Simulation summary

At the HSE06 on r2SCAN geometries level, an O atom (neighbours In at 2.05 Å (which has 3 O), In at 2.05 Å (5 O), In at 2.08 Å (4 O); 4.12 Å from the defect) at an O vacancy holding one H (charge 0; as H on metal; the missing O was bonded to 2 In and 1 Zn; nearest metals In at 2.1 Å, Zn at 2.5 Å, In at 2.5 Å, Zn at 2.6 Å and Zn at 3.7 Å) in a-InGaZnO4 at a low density of 4.75 g/cm³ (remark: not checked against measurements; a learned potential made the glass; this form is never the stable one in HSE06) shows an A_iso(¹⁷O) of -59.4 MHz, a ¹⁷O hyperfine principal value (smallest in magnitude) of -46.8 MHz, a principal ¹⁷O hyperfine coupling constant of intermediate magnitude of -47.3 MHz and a ¹⁷O hyperfine tensor eigenvalue of greatest magnitude of -84.2 MHz.
According to DFT (r2SCAN), an O atom (neighbours Ga at 1.83 Å (which has 3 O), Ga at 1.88 Å (4 O), In at 2.47 Å (6 O); 3.23 Å from the defect) at an O vacancy (charge +1; the missing O was bonded to 1 In and 2 Ga; nearest metals Ga at 1.8 Å, In at 2.0 Å, Ga at 2.2 Å, Zn at 3.0 Å and In at 3.2 Å) in amorphous In-Ga-Zn-O (In:Ga:Zn = 2:3:1) (remark: not checked against measurements; a learned potential made the glass; this form is never the stable one in HSE06) has an A_iso(¹⁷O) of -46.4 MHz, a ¹⁷O hyperfine principal value (smallest in magnitude) of -36.1 MHz, a principal ¹⁷O hyperfine coupling constant of intermediate magnitude of -36.3 MHz and a ¹⁷O hyperfine tensor eigenvalue of greatest magnitude of -66.8 MHz.